Calculated properties

Compound  Functional  Remark  Substitution energy (Br taken from gaseous HBr minus ½ H2, Ti returned to solid Ti) [eV]
Br at one Ti site 4.2 Å deep in the TiN(100) slab  BEEF-vdW on rescaled rev-vdW-DF2 geometries  the same calculation in rev-vdW-DF2 missed its lab check on pure metals  9.73